{"compound": "FrHS3", "space_group": "P2_1", "method": "r2SCAN+rVV10", "calculated energy gap [eV]": 1.97}
{"compound": "ScNi2Zn10", "space_group": "Cmcm", "method": "r2SCAN", "ρ × λ (worst axis) [×10⁻¹⁶ Ω m²]": 16.4}
{"compound": "LaAuSi", "space_group": "Immm", "method": "HSE06", "calculated energy gap [eV]": 0.00}
{"compound": "C19H12BrN", "space_group": "P-1", "method": "r2SCAN+rVV10", "effective electron mass at 8° to the a direction [m0]": 2.1, "conduction-band effective mass at 9° to the b direction [m0]": 9.9, "me* at 5° from the ab-plane normal [m0]": 20}